First-principles data

compound	space group	theory	superconducting transition temperature from anisotropic Eliashberg theory in r2SCAN, including any correction for spin-orbit coupling [K]
Nb5Ga	Cmmm	anisotropic Eliashberg theory in r2SCAN	6.5
BaRh6Si4	P-6m2	anisotropic Eliashberg theory in r2SCAN	0.0